{"formula": "Nb3SeICl6", "sg": "P3m1", "xc": "r²SCAN+rVV10 shifted to the HSE06 gap", "computed onset–gap separation (E_onset − E_gap) [eV]": 0.00, "threshold energy for direct absorption of 10 per micrometer [eV]": 1.83, "direct-transition absorption coefficient α(589 nm) [per μm]": 5.5, "ideal solar cell efficiency for a 0.5 μm thick absorber with direct absorption only [%]": 28.0}
{"formula": "Y4Pt5Cu", "sg": "C2/m", "xc": "r2SCAN", "plasma frequency ωp [eV]": 3.26, "Fermi velocity vF (rms) [×10⁵ m/s]": 4.58, "resistivity–mean free path product (ρλ) [×10⁻¹⁶ Ω m²]": 22.6, "smallest intraband plasma frequency [eV]": 2.63, "maximum plasma frequency [eV]": 3.58, "resistivity scaling figure of merit ρλ for the best axis [×10⁻¹⁶ Ω m²]": 18.8}
{"formula": "KBiCuBr6", "sg": "C2", "xc": "r²SCAN+rVV10 shifted to the HSE06 gap", "refractive index in the long-wavelength limit": 2.03, "high-frequency dielectric constant ε∞": 4.11, "refractive index at 589 nm": 2.16, "static electronic birefringence": 0.147, "Δn(589 nm)": 0.515, "threshold energy for direct absorption of 1 per micrometer [eV]": 2.01}
{"formula": "La2ScRh3Sb4", "sg": "P-4m2", "xc": "r2SCAN", "Fermi-level DOS including spin-orbit effects [per eV per atom]": 0.45}
{"formula": "TlSr5I5", "sg": "C2/m", "xc": "r²SCAN+rVV10", "ΔHf [eV atom⁻¹]": -1.44}
{"formula": "Na2LiRhCl6", "sg": "R3", "xc": "r2SCAN", "nearest-neighbour Rh–Cl distance [angstrom]": 2.37, "nearest-neighbour Li–Cl distance [angstrom]": 2.52, "nearest-neighbour Na–Cl distance [angstrom]": 2.70}
{"formula": "KNi2(SeO4)2(OH)·H2O", "sg": "Cm", "xc": "r²SCAN+U", "energy above hull (E_hull) [meV atom⁻¹]": 0.0, "volumetric mass density [g/cm3]": 3.92}
{"formula": "K3Tb3PaS8", "sg": "R-3m", "xc": "r²SCAN+rVV10", "M_tot (excl. 4f) [μB per formula unit]": 1, "magnetic polarization J with 4f moments omitted [T]": 0.028}
{"formula": "Mn2Pd4InSn", "sg": "R-3m", "xc": "r2SCAN", "B0 [GPa]": 139}
{"formula": "Sr2ScTaO6", "sg": "C2/m", "xc": "r²SCAN shifted to the HSE06 gap", "refractive index nb at 589 nm": 2.04, "RI (589 nm, ⊥ bc plane)": 2.04, "index of refraction along c at a wavelength of 589 nm": 2.05}
{"formula": "Hf4Zr4In3", "sg": "Immm", "xc": "r2SCAN", "Hf 5d PDOS per atom integrated over occupied states": 3.0, "mean energy of the filled hafnium 5d states measured from the Fermi level [eV]": -1.51, "Zr 4d PDOS per atom integrated over occupied states": 3.1, "mean energy of the filled zirconium 4d states measured from the Fermi level [eV]": -1.44, "In 5s PDOS per atom integrated over occupied states": 1.1, "mean energy of the filled indium 5s states measured from the Fermi level [eV]": -6.10}
{"formula": "Li2Sn(OH)6", "sg": "P21/c", "xc": "r2SCAN", "H 1s PDOS per atom integrated over occupied states": 0.3, "occupied H 1s band center relative to the valence band maximum [eV]": -4.99}